Calculated properties

## Hf-terminated SrHfO3(101)–Ag(111) interface
r2SCAN+rVV10 results
interlayer distance at the interface: 2.31 Å

## baddeleyite-structured HfO2(001)–Ga(010) interface
r2SCAN+rVV10 results
interlayer distance at the interface: 1.67 Å

## Co(0001) on MgF2(110) (rutile structure)
r2SCAN+rVV10 results
interlayer distance at the interface: 2.12 Å

## W-terminated WC(0001)–Ir(111) interface
r2SCAN+rVV10 results
interlayer distance at the interface: 2.16 Å